When gaseous Ir(CO)(NH3) (name: ammine(carbonyl)iridium) is calculated with G0W0@ωB97X-D3(BJ)//ωB97X-D3(BJ) (remark: not checked against measurements), the negative of the energy of occupied level 1 relative to vacuum, counted from the highest, degenerate levels grouped is 7.2 eV, the negative of the energy of occupied level 2 relative to vacuum, counted from the highest, degenerate levels grouped is 7.6 eV, the negative of the energy of occupied level 3 relative to vacuum, counted from the highest, degenerate levels grouped is 8.0 eV, the negative of the energy of occupied level 4 relative to vacuum, counted from the highest, degenerate levels grouped is 8.1 eV, the negative of the energy of occupied level 5 relative to vacuum, counted from the highest, degenerate levels grouped is 8.2 eV and the negative of the energy of occupied level 6 relative to vacuum, counted from the highest, degenerate levels grouped is 8.7 eV.
When gaseous Al(NMe2)2 (name: bis(dimethylamido)aluminium) is calculated with G0W0@ωB97X-D3(BJ)//ωB97X-D3(BJ) (remark: not checked against measurements), the negative of the energy of occupied level 1 relative to vacuum, counted from the highest, degenerate levels grouped is 7.6 eV, the negative of the energy of occupied level 2 relative to vacuum, counted from the highest, degenerate levels grouped is 8.2 eV, the negative of the energy of occupied level 3 relative to vacuum, counted from the highest, degenerate levels grouped is 8.4 eV, the negative of the energy of occupied level 4 relative to vacuum, counted from the highest, degenerate levels grouped is 8.7 eV, the negative of the energy of occupied level 5 relative to vacuum, counted from the highest, degenerate levels grouped is 11.6 eV and the negative of the energy of occupied level 6 relative to vacuum, counted from the highest, degenerate levels grouped is 12.7 eV.
We ran G0W0@ωB97X-D3(BJ)//ωB97X-D3(BJ) on gaseous RuH3 (name: ruthenium trihydride) (remark: not checked against measurements) and found that its negative of the energy of occupied level 1 relative to vacuum, counted from the highest, degenerate levels grouped is 8.9 eV, its negative of the energy of occupied level 2 relative to vacuum, counted from the highest, degenerate levels grouped is 9.4 eV, its negative of the energy of occupied level 3 relative to vacuum, counted from the highest, degenerate levels grouped is 9.9 eV, its negative of the energy of occupied level 4 relative to vacuum, counted from the highest, degenerate levels grouped is 11.2 eV, its negative of the energy of occupied level 5 relative to vacuum, counted from the highest, degenerate levels grouped is 11.4 eV and its negative of the energy of occupied level 6 relative to vacuum, counted from the highest, degenerate levels grouped is 11.9 eV.
We ran G0W0@ωB97X-D3(BJ)//ωB97X-D3(BJ) on gaseous GeHF2 (name: difluorogermyl radical) (remark: not checked against measurements) and found that its negative of the energy of occupied level 1 relative to vacuum, counted from the highest, degenerate levels grouped is 10.4 eV, its negative of the energy of occupied level 2 relative to vacuum, counted from the highest, degenerate levels grouped is 13.9 eV, its negative of the energy of occupied level 3 relative to vacuum, counted from the highest, degenerate levels grouped is 14.5 eV, its negative of the energy of occupied level 4 relative to vacuum, counted from the highest, degenerate levels grouped is 14.8 eV, its negative of the energy of occupied level 5 relative to vacuum, counted from the highest, degenerate levels grouped is 15.2 eV and its negative of the energy of occupied level 6 relative to vacuum, counted from the highest, degenerate levels grouped is 15.4 eV.